First-principles data

At the scalar-relativistic r2SCAN level, a free pair of neutral xenon and thallium atoms (lowest of the calculated electronic states) shows a HOMO eigenvalue at an interatomic distance of 0.4 Å of -4.12 eV, a HOMO eigenvalue at an interatomic distance of 0.45 Å of -4.50 eV, a HOMO eigenvalue at an interatomic distance of 0.5 Å of -4.28 eV, a HOMO eigenvalue at an interatomic distance of 0.6 Å of -4.24 eV, a HOMO eigenvalue at an interatomic distance of 0.7 Å of -2.47 eV and a HOMO eigenvalue at an interatomic distance of 0.8 Å of -3.32 eV.

According to scalar-relativistic r2SCAN, a free pair of neutral argon and thallium atoms (lowest of the calculated electronic states) has a HOMO eigenvalue at an interatomic distance of 1.3 Å of -2.80 eV, a HOMO eigenvalue at an interatomic distance of 1.4 Å of -2.75 eV, a HOMO eigenvalue at an interatomic distance of 1.5 Å of -2.69 eV, a HOMO eigenvalue at an interatomic distance of 1.6 Å of -2.63 eV, a HOMO eigenvalue at an interatomic distance of 1.8 Å of -2.56 eV and a HOMO eigenvalue at an interatomic distance of 2 Å of -2.56 eV.

According to scalar-relativistic r2SCAN, a free pair of neutral nitrogen and ruthenium atoms (lowest of the calculated electronic states) has a HOMO eigenvalue at an interatomic distance of 0.15 Å of -4.97 eV, a HOMO eigenvalue at an interatomic distance of 0.2 Å of -2.94 eV, a HOMO eigenvalue at an interatomic distance of 0.25 Å of -3.00 eV, a HOMO eigenvalue at an interatomic distance of 0.3 Å of -3.05 eV, a HOMO eigenvalue at an interatomic distance of 0.35 Å of -3.07 eV and a HOMO eigenvalue at an interatomic distance of 0.4 Å of -3.07 eV.

At the scalar-relativistic r2SCAN level, a free pair of neutral technetium and iridium atoms (lowest of the calculated electronic states) shows a HOMO eigenvalue at an interatomic distance of 0.35 Å of -3.69 eV, a HOMO eigenvalue at an interatomic distance of 0.4 Å of -3.80 eV, a HOMO eigenvalue at an interatomic distance of 0.45 Å of -2.61 eV, a HOMO eigenvalue at an interatomic distance of 0.5 Å of -3.12 eV, a HOMO eigenvalue at an interatomic distance of 0.6 Å of -3.58 eV and a HOMO eigenvalue at an interatomic distance of 0.7 Å of -4.10 eV.

At the scalar-relativistic r2SCAN level, an isolated pair of neutral Cs and Bi atoms (lowest electronic state found) shows a HOMO eigenvalue at an interatomic distance of 1.5 Å of -4.00 eV, a HOMO eigenvalue at an interatomic distance of 1.6 Å of -3.97 eV, a HOMO eigenvalue at an interatomic distance of 1.8 Å of -3.89 eV, a HOMO eigenvalue at an interatomic distance of 2 Å of -3.79 eV, a HOMO eigenvalue at an interatomic distance of 2.2 Å of -3.68 eV and a HOMO eigenvalue at an interatomic distance of 2.4 Å of -3.56 eV.

According to scalar-relativistic r2SCAN, a free pair of neutral hydrogen and phosphorus atoms (lowest of the calculated electronic states) has a HOMO eigenvalue at an interatomic distance of 0.05 Å of -6.82 eV, a HOMO eigenvalue at an interatomic distance of 0.07 Å of -6.98 eV, a HOMO eigenvalue at an interatomic distance of 0.1 Å of -7.06 eV, a HOMO eigenvalue at an interatomic distance of 0.125 Å of -7.03 eV, a HOMO eigenvalue at an interatomic distance of 0.15 Å of -6.97 eV and a HOMO eigenvalue at an interatomic distance of 0.2 Å of -6.85 eV.

According to scalar-relativistic r2SCAN, an isolated pair of neutral P and Cu atoms (lowest electronic state found) has a HOMO eigenvalue at an interatomic distance of 1.8 Å of -5.65 eV and a HOMO eigenvalue at an interatomic distance of 2 Å of -5.62 eV.

At the scalar-relativistic r2SCAN level, an isolated pair of neutral Be and Si atoms (lowest electronic state found) shows a HOMO eigenvalue at an interatomic distance of 2 Å of -5.23 eV.